Computed values

r²SCAN run on hexagonal ErScIn (#194) finished: compression modulus = 65 GPa
r²SCAN run on cubic TiTc (#221) finished: compression modulus = 217 GPa
r²SCAN run on ZrNi2Si3 (I4/mmm) finished: compression modulus = 173 GPa
r²SCAN run on Sr2Nb2O7 (Fd-3m) finished: compression modulus = 158 GPa
r²SCAN run on tetragonal Pt2Si finished: compression modulus = 228 GPa
r²SCAN run on double perovskite Ba2YBiO6 (#225) finished: compression modulus = 128 GPa
r²SCAN run on trigonal MoAlGe (#153) finished: compression modulus = 176 GPa
r²SCAN run on Nb4AlC3 MAX phase finished: compression modulus = 226 GPa
r²SCAN run on orthorhombic Nb12Sn3Sb (#47) finished: compression modulus = 173 GPa
r²SCAN run on Sr3TeO6 (P21/c) finished: compression modulus = 113 GPa
r²SCAN run on orthorhombic SrGa2Si2O8 (#62) finished: compression modulus = 73 GPa
r²SCAN run on rhombohedral RbInO2 (#166) finished: compression modulus = 99 GPa
r²SCAN run on FeB2 (Pnma) finished: compression modulus = 327 GPa
r²SCAN run on tetragonal CdBeS2 (#122) finished: compression modulus = 77 GPa
r2SCAN+rVV10 run on orthorhombic Cu6InGe (#25) finished: compression modulus = 141 GPa
r²SCAN run on cubic Ba8Zr3Sb4O24 (#221) finished: compression modulus = 138 GPa